1. Ga8Se5S3, neutral S vacancy (site 1 of 3) in a sheet, 32-atom cell: r²SCAN+D3(BJ) E_vac − E_VBM 5.84 eV
2. AlN in F-43m, (110) surface, 7.7 Å film: DFT-PBEsol E_vac − E_VBM 5.54 eV [experiment: AlN (P63mc): ionisation energy 9.5 eV (air-exposed epitaxial film, unchanged after sputter and anneal, synchrotron ARUPS)]
3. TiSiC2 in R3m, (11-20) surface, 4.8 Å film: DFT-PBEsol E_vac − E_VBM 4.22 eV
4. Hf3S4Se2, sheet: DFT-PBE E_vac − E_VBM 5.80 eV